Calculated properties

Within r²SCAN, Y2Cu4ZnSi3 (No. 115) is found to have a V/N of 15.8 Å3/atom.

Within r²SCAN, RhPd2Cu5 (No. 139) is found to have an avg. Im ε_inter for λ from 800 to 2500 nm of 44.

HfMnFeAl (No. 216) was studied in r²SCAN, where its Al 3p electron count per atom (filled states) equals 2.6 and its mean energy of the filled aluminum 3p states measured from the Fermi level equals -3.06 eV.

TiPdCu2 (No. 59) was studied in r²SCAN, where its avg. Im ε_inter for λ from 800 to 2500 nm equals 31.